Computed values

| Formula | Symmetry | Theory | Remark | Result |
|---|---|---|---|---|
| junction between SrZrO3 and YInO3, (001) orientation, at the in-plane lattice constant of SrZr0.25Sn0.75O3 | - | a dielectric-dependent hybrid with spin–orbit coupling | - | valence band step from the second layer to the first layer -0.686 eV; calculated bandgap of the first layer 5.91 eV; calculated bandgap of the second layer 4.72 eV |
| cubic SrTiO3(100) covered by hexagonal Zr5Al3C(10-10) | - | r2SCAN+rVV10 | - | shortest interfacial contact distance 1.88 Å; interface dipole barrier 0.642 eV |
| orthorhombic AlGaN2(010) [wurtzite (10-10)] covered by trigonal SiTe2(0001), lattice match 2 | - | r2SCAN+rVV10 | - | shortest interfacial contact distance 2.16 Å; interface dipole barrier 0.109 eV |
| bilayer with HfS2 on top of PtSTe | - | r2SCAN+rVV10 with HSE06 band edges | unreliable, as it has next to no gap | conduction band step from the bottom layer to the top layer -0.964 eV |
| orthorhombic ScGe(111) covered by bct In(001) | - | r2SCAN+rVV10 | - | separation work 1.22 J/m2; shortest interfacial contact distance 2.76 Å; contact potential difference (CPD) -0.110 eV |
| Pt(001) on SnO2(110) (rutile structure) | - | r2SCAN+rVV10 | this method failed a lab check: a work of adhesion's change between two substrates | ideal work of separation (W_sep) 1.70 J/m2; work of adhesion (limited to the metal's work of cohesion) 1.70 J/m2; contact angle 109 ° |
| rhombohedral Bi2Se3(0001)/cubic GaAs(111)B | - | r2SCAN+rVV10 with HSE06 band edges | - | valence band step from the substrate to the film -1.28 eV; conduction band step from the substrate to the film -2.36 eV |
| Pmn21 AgCd2GaS4(110) on P63mc ZnO(10-10) | - | r2SCAN+rVV10 | - | separation work 0.878 J/m2; shortest interfacial contact distance 2.26 Å; interface dipole barrier 0.201 eV |
| In2Se3-tet on arsenene | - | r2SCAN+rVV10 with HSE06 band edges | - | conduction band step from the bottom layer to the top layer -0.397 eV |
| cubic C(100) covered by NaCl-type KI(100) | - | r2SCAN+rVV10 | - | separation work 0.363 J/m2; shortest interfacial contact distance 3.32 Å; interface dipole barrier -0.622 eV |
| bilayer with CaI2 on top of MoSTe | - | r2SCAN+rVV10 | - | binding energy Eb 11.3 meV/Å²; interlayer distance 3.93 Å; interfacial dipole step ΔV -0.0536 eV |
| tetragonal MgF2(110) covered by tetragonal ZnF2(110) | - | r2SCAN+rVV10 | - | separation work 1.63 J/m2; shortest interfacial contact distance 1.97 Å; interface dipole barrier 0.0715 eV |
| P63/mmc InGaO3(0001) on P-3m1 Nd2O3(0001) | - | r2SCAN+rVV10 with HSE06 band edges | 4f levels left out | valence band step from the substrate to the film -1.90 eV; conduction band step from the substrate to the film -3.88 eV |
| rhombohedral CuRhO2(10-14)/cubic Si(110), lattice match 2 | - | r2SCAN+rVV10 with HSE06 band edges | - | valence band step from the substrate to the film -0.853 eV; conduction band step from the substrate to the film 0.322 eV |
| cubic TaV | Pm-3m | r2SCAN+rVV10 | - | volume per atom 15.9 Å3/atom |
| zinc-blende BN(110)/orthorhombic GeS(100) | - | r2SCAN+rVV10 with HSE06 band edges | - | valence band step from the substrate to the film -2.77 eV; conduction band step from the substrate to the film 1.33 eV |
| interface between In(101) and polar orthorhombic hafnia-structured ZrO2(210) | - | r2SCAN+rVV10 | - | interfacial distance 2.03 Å |
| tetragonal SrNb4O6(001)/cubic C(110), lattice match 3 | - | r2SCAN+rVV10 with HSE06 band edges | this method failed a lab check: a barrier's change between two metals on one substrate | n-type Schottky barrier 3.98 eV; p-type Schottky barrier 1.33 eV |
| P4/mmm MnGa(001) on Pnma NiGe(001) | - | r2SCAN+rVV10 | - | separation work 3.38 J/m2; shortest interfacial contact distance 2.40 Å |
| orthorhombic ScGe(111)/SnSe(010) [Cmcm] | - | r2SCAN+rVV10 with HSE06 band edges | this method failed a lab check: a barrier's change between two metals on one substrate | n-type Schottky barrier -0.00546 eV; p-type Schottky barrier 0.495 eV |
| hexagonal Hf3Rh2In3 | P-62m | r2SCAN meta-GGA | - | rigidity modulus 63 GPa; Young's modulus 164 GPa |
| wurtzite-stannite Cu2CdSiSe4(010)/tetragonal Sr4P2O(110) | - | r2SCAN+rVV10 with HSE06 band edges | - | valence band step from the substrate to the film -1.45 eV; conduction band step from the substrate to the film -1.78 eV |
| orthorhombic GeSe(001) covered by B3 AlSb(110) | - | r2SCAN+rVV10 | - | separation work 0.453 J/m2; shortest interfacial contact distance 2.52 Å; interface dipole barrier 0.270 eV |
| bilayer with HfSe2 on top of GaSe | - | r2SCAN+rVV10 with HSE06 band edges | - | conduction band step from the bottom layer to the top layer -1.37 eV |
| P2/c ScTaO4(110) on Cmc21 Cs2S3(010) | - | r2SCAN+rVV10 | - | separation work 0.638 J/m2; shortest interfacial contact distance 2.61 Å; interface dipole barrier 2.17 eV |
| orthorhombic Ca2SnO4 | Pbam | HSE06 hybrid DFT | - | smallest HSE06 direct gap between the first and second conduction bands near the band edge (up to 5 eV) 1.42 eV |
| cubic ScPd3(100)/defect chalcopyrite ZnIn2Se4(100) | - | r2SCAN+rVV10 with HSE06 band edges | this method failed a lab check: a barrier's change between two metals on one substrate | n-type Schottky barrier 0.744 eV; p-type Schottky barrier 1.07 eV |
| cubic TiN(100) covered by hexagonal NbSe2(0001) | - | r2SCAN+rVV10 | - | separation work 1.50 J/m2; shortest interfacial contact distance 2.68 Å; contact potential difference (CPD) 2.93 eV |
| monolayer antimonene on Co(0001) | - | r2SCAN+rVV10 with HSE06 band edges | this method failed a lab check: a barrier's change between two contacts, against spectra | n-type Schottky barrier 0.778 eV; p-type Schottky barrier 0.692 eV |
| cubic MgSe(100) covered by NaCl-type KH(100), lattice match 2 | - | r2SCAN+rVV10 | - | separation work 0.349 J/m2; shortest interfacial contact distance 1.89 Å; interface dipole barrier -1.30 eV |
| BaTiO3/LaAl0.5Sc0.5O3 on BaTiO3(001) | - | a dielectric-dependent hybrid with spin–orbit coupling | this method failed a lab check: barrier for electrons | conduction band step from the first layer to the second layer 2.73 eV |
| trigonal SrSb2O6(10-11) covered by face-centered cubic Au(111), lattice match 4 | - | r2SCAN+rVV10 | - | shortest interfacial contact distance 2.30 Å; interface dipole barrier -0.238 eV |